Computed values

Crystal & Space group & Method & Result \\
\hline
Ag$_{2}$CuSc$_{3}$ & P4/mmm & r2SCAN & states at the Fermi level per eV per atom of its element (Sc 3d) 0.86; states at the Fermi level per eV per atom of its element (Cu 3d) 0.11; states at the Fermi level per eV per atom of its element (Ag 4d) 0.060 \\
palladium disulfide (PdS$_{2}$) & Pnnm & r2SCAN & states at the Fermi level per eV per atom of its element (Pd 4d) 0.60; states at the Fermi level per eV per atom of its element (S 3p) 0.36 \\
Ni$_{5}$S$_{8}$ & F-43m & r2SCAN & states at the Fermi level per eV per atom of its element (Ni 3d) 0.41; states at the Fermi level per eV per atom of its element (S 3p) 0.38 \\
Ga$_{3}$PdSr$_{4}$ & Pmm2 & r2SCAN & states at the Fermi level per eV per atom of its element (Sr 4d) 0.47; states at the Fermi level per eV per atom of its element (Pd 4d) 0.16; states at the Fermi level per eV per atom of its element (Ga 4s) 0.022; states at the Fermi level per eV per atom of its element (Ga 4p) 0.76 \\
NaYCu2P2 & P-3m1 & r2SCAN & states at the Fermi level per eV per atom of its element (Y 4d) 0.29; states at the Fermi level per eV per atom of its element (Cu 3d) 0.045; states at the Fermi level per eV per atom of its element (P 3p) 0.099 \\
In$_{8}$Ag$_{4}$Ca & I4/mmm & r2SCAN & states at the Fermi level per eV per atom of its element (Ca 3d) 0.26; states at the Fermi level per eV per atom of its element (Ag 4d) 0.049; states at the Fermi level per eV per atom of its element (In 5s) 0.12; states at the Fermi level per eV per atom of its element (In 5p) 0.26 \\
ZnAu$_{5}$Ag & P4/mmm & r2SCAN & states at the Fermi level per eV per atom of its element (Ag 4d) 0.035; states at the Fermi level per eV per atom of its element (Au 5d) 0.094; states at the Fermi level per eV per atom of its element (Zn 3d) 0.009 \\
Zn$_{4}$CuRh$_{3}$Sr$_{2}$ & P-4m2 & r2SCAN & states at the Fermi level per eV per atom of its element (Sr 4d) 0.31; states at the Fermi level per eV per atom of its element (Rh 4d) 0.40; states at the Fermi level per eV per atom of its element (Cu 3d) 0.047; states at the Fermi level per eV per atom of its element (Zn 3d) 0.012 \\
Sc$_{2}$Y & Cm & r2SCAN & states at the Fermi level per eV per atom of its element (Y 4d) 0.76; states at the Fermi level per eV per atom of its element (Sc 3d) 0.79 \\
Pd$_{4}$SrNa & F-43m & r2SCAN & states at the Fermi level per eV per atom of its element (Sr 4d) 0.15; states at the Fermi level per eV per atom of its element (Pd 4d) 0.51 \\
LaPdBi2 & I4/mmm & r²SCAN+rVV10 & states at the Fermi level per eV per atom of its element (La 5d) 0.57; states at the Fermi level per eV per atom of its element (La 4f) 0.13; states at the Fermi level per eV per atom of its element (Pd 4d) 0.40; states at the Fermi level per eV per atom of its element (Bi 6s) 0.020; states at the Fermi level per eV per atom of its element (Bi 6p) 0.54 \\
SnZnAg$_{6}$ & P-1 & r2SCAN & states at the Fermi level per eV per atom of its element (Ag 4d) 0.037; states at the Fermi level per eV per atom of its element (Zn 3d) 0.004; states at the Fermi level per eV per atom of its element (Sn 5s) 0.056; states at the Fermi level per eV per atom of its element (Sn 5p) 0.51 \\